First-principles data

[r²SCAN+rVV10] Cs2CuMnCl6 (I4/mmm), (100) facet, 7.2 Å film: VBM depth below vacuum = 5.8 eV